Calculated properties

| formula | case | functional | remark | result |
|---|---|---|---|---|
| gaseous GaH(OiPr)⁻ | singlet, anion of: hydrido(isopropoxo)gallium | ωB97X-D3(BJ) | - | zero-point energy 2.770 eV |
| gaseous SnMe(NH2)3⁻ | doublet, anion of: triamido(methyl)tin | ωB97X-D3(BJ) | the ion is at best metastable | zero-point energy 2.963 eV |
| gaseous B(vinyl)Cl2 | name: dichloro(vinyl)borane | ωB97X-D3(BJ) | - | zero-point energy 1.357 eV; smallest harmonic wavenumber 88 cm^-1; highest harmonic frequency ω_max 3246 cm^-1 |
| gaseous Co(tmeda) | name: (tetramethylethylenediamine)cobalt | ωB97X-D3(BJ) | a ground state's spin is unsure | zero-point energy 6.165 eV |